Within DD-RSH-CAM, the point defect Ni_Zn in cubic ZnS is found to have a d_NN(Ni–S) at q = 0 of 2.34 angstrom, a Δr(Ni) from the lattice site, q = 0 of 0.10 angstrom, a d_NN(Ni–S) at q = -1 of 2.31 angstrom and a Δr(Ni) from the lattice site, q = -1 of 0.05 angstrom.